DFT results

Cu3Au-type Au3Li, (111)-oriented surface, 11.5 Å film by PBEsol → WF 4.78 eV